Computed values

DFT (r2SCAN) predicts that LaY4Ag(110) surface (space group P4/mmm) (10.1 Å film) has a density of states within about 0.2 eV of the Fermi level of 1.342 states/eV per atom. PET-OMat-S (machine-learned potential) predicts that Rh4PtAl5 (space group P4/mmm) has a volume of 13.8 Å³ per atom.